Simulation summary

Task: estimate the r2SCAN result for Mg$_2$Al$_3$InTe$_8$ [Pm, #6].
Answer: hole effective mass (harmonic mean over directions) 0.515 m₀ and MgAl$_2$Te$_4$–MgIn$_2$Te$_4$ mixing energy (Ama2 endmembers as reference) 5.478 meV/atom

Task: estimate the r2SCAN+D3(BJ) result for InAlS$_3$ [Cmc2$_1$, #36].
Answer: hole effective mass (harmonic mean over directions) 0.914 m₀

Task: estimate the PBEsol result for MgZnCdS$_2$Se [Cc, #9].
Answer: hole effective mass (harmonic mean over directions) 0.471 m₀, optical transition energy (median) 5.757 eV and Mg$_2$CdS$_2$Se–Zn$_2$CdS$_2$Se mixing energy (Cmc21 endmembers as reference) 3.277 meV/atom

Q: What does rev-vdW-DF2 give for Sc$_2$BiSbTe$_6$ [Cm, #8]?
A: The hole effective mass (harmonic mean over directions) is 0.279 m₀.

Task: estimate the MS1 result for ZrSnGeSiO$_8$ [Pm, #6].
Answer: hole effective mass (harmonic mean over directions) 1.591 m₀

Q: What does rVV10 give for MgMn$_2$O$_8$ [P$\bar{3}$m1, #164] (remark: doubtful)?
A: The hole effective mass (harmonic mean over directions) is 2.520 m₀.

Task: estimate the EV93 result for a sheet of SnGeS2Se2 [P21/m] (2 layers).
Answer: hole effective mass (harmonic mean over directions) 0.538 m₀

Q: What does PBEsol give for LaY$_2$Sc$_3$O$_9$ [Cm, #8] (remark: doubtful)?
A: The hole effective mass (harmonic mean over directions) is 4.992 m₀.

Q: What does rMS-RPBEl give for CaMgSbI [R$\bar{3}$m, #166]?
A: The hole effective mass (harmonic mean over directions) is 0.443 m₀.

Q: What does r2SCAN give for VWO$_5$ [P4/n, #85] (remark: doubtful)?
A: The hole effective mass (harmonic mean over directions) is 2.458 m₀.

Task: estimate the r2SCAN+D3(BJ) result for Hf$_2$ZrS$_3$Se$_3$ [P31m, #157].
Answer: hole effective mass (harmonic mean over directions) 0.331 m₀

Task: estimate the rev-vdW-DF2 result for an atomically thin sheet of hafnium molybdate [P$\bar{3}$m1, #164] (layer number N = 1) (remark: doubtful).
Answer: hole effective mass (harmonic mean over directions) 5.690 m₀